Within HISS+SOC, the (100) YPdAs surface (Pnma, no. 62) (10.4 Å slab) is found to have a calculated lowest direct bandgap of 0.147 eV.

An iron substitutional on rhodium (Fe_Rh) in ZrRhP (Pnma, no. 62) (site fraction 1/8) was studied in r2SCAN, where its substitution energy equals 1.5 eV.

the (10-10) Sc8Te surface (P-62m, no. 189) (21.7 Å slab) was studied in r2SCAN+SOC (remark: doubtful: it includes the strain energy of another functional's geometry), where its surface energy equals 1.4 J m-2.

Within LDA, the (110) surface of Cs3BAs2 (C2/c) (6.7 Å film) is found to have an ionization potential (IP) of 2.4 eV.

Within PBEsol, a (010) film of HfIn2 (about 14 Å thick, with Sn for the outermost In) is found to have a density of states N(E) averaged over approximately E_F ± 0.2 eV of 0.479 states/eV per atom.

Within r2SCAN+D3(BJ), a neutral sulfur antisite on the molybdenum site (S_Mo) (next to 5 S and 1 Se) in ordered MoS1.2Se0.8 (Cm, no. 8) (vs. pure elements, 30 atoms/cell) is found to have a defect formation energy of 6.2 eV.

Within PET-OMAD-S (machine-learned potential), V3N2 (R-3c, no. 167) is found to have a C44 of 106.2 GPa, a polycrystalline Poisson's ratio ν (Hill average) of 0.326, a polycrystalline longitudinal sound velocity of 8.068 km s⁻¹, a speed of sound (shear waves, polycrystal) of 4.097 km s⁻¹ and a Θ_D (elastic) of 645.6 K.

A silicon substitutional on aluminum (Si_Al) (next to 6 Al, 6 Cu and 2 Ni) in Ir2NiCu2Al5 (Amm2, no. 38) (site fraction 1/20) was studied in HSE06, where its density of states N(E) averaged over approximately E_F ± 0.4 eV equals 0.220 states/eV per atom.

ordered Rb0.5K0.5PtO2 (Amm2, no. 38) was studied in PBEsol, where its compression modulus equals 32 GPa.

LaAu3Ge (Cm) was studied in PBEsol, where its formation energy per atom equals -0.6 eV/atom.

Sr2RuRhSi2 (P-4m2, no. 115) was studied in mBEEF, where its density of states N(E) averaged over approximately E_F ± 0.4 eV equals 0.486 states/eV per atom.

A neutral vacant yttrium site (Va_Y) (15-fold site) in Y5AgZn2 (Fmmm, no. 69) (vs. pure elements, 32 atoms/cell) was studied in PBEsol, where its defect formation energy equals 2.2 eV.

Within PBEsol, a selenium substitutional on phosphorus (Se_P) (site 3 of 7) in In4GaAl2P7 (Imm2, no. 44) (site fraction 1/14) is found to have a substitution energy of 0.4 eV.

Within vdW-DF-C09, a neutral vacant silver site (Va_Ag) (next to 3 Ag, 8 Ca and 3 Rh) in Ca4RhAg3 (R-3m, no. 166) (32-site supercell) is found to have a density of states N(E) averaged over approximately E_F ± 0.4 eV of 0.514 states/eV per atom.

Within PBEsol, a manganese substitutional on magnesium (Mn_Mg) in ringwoodite (magnesium orthosilicate) (site fraction 1/16) is found to have a net magnetic moment of the simulation cell (spin only) of 5 Bohr magnetons and a highest spin magnetic moment among all atomic sites of 4.199 Bohr magnetons.

Within HSE06, the (11-20) Co2Ni2InSb surface (P-6m2, no. 187) (4.2 Å slab) (remark: not the ground state) is found to have a magnetization M of 1.0 μB/atom.

Within r2SCAN, the (001) Mg4Pt2Ga3 surface (C2/m, no. 12) (10.9 Å slab) (remark: doubtful) is found to have a density of states N(E) averaged over approximately E_F ± 0.2 eV of 0.378 states/eV per atom.

Within PBEsol+D3, a silicon substitutional on oxygen (Si_O) (5-fold site) in orthorhombic cadmium stannate (site fraction 1/16) (remark: doubtful: it includes the strain energy of another functional's geometry) is found to have a substitution energy of 6.7 eV.

Ti substituting for Y (17-fold site) in YSi3 (I4/mmm) (1 in 8) was studied in optB88-vdW, where its density of states N(E) averaged over approximately E_F ± 0.4 eV equals 0.415 states/eV per atom.

A neutral Nb-on-Zr antisite in HfZrNb2N4 (P3m1) (32-atom cell) was studied in r2SCAN+SOC, where its density of states N(E) averaged over approximately E_F ± 0.4 eV equals 0.262 states/eV per atom.

the (100) Co3Pt2Ni4 surface (C2/m, no. 12) (11.4 Å slab) was studied in r2SCAN, where its E_vac − E_F equals 4.6 eV.

Within PBEsol, Mn2AuN (R-3m, no. 166) is found to have a volume per atom of 11 A^3/atom.

Within v2-sregTM, the (10-11) AlB2-type hafnium diboride surface (P6/mmm, no. 191) (19.2 Å slab) is found to have a density of states N(E) averaged over approximately E_F ± 0.2 eV of 0.156 states/eV per atom.

Within LAK, GaAl2N3 (Cc) is found to have a 50th-percentile optical transition energy of 9.492 eV.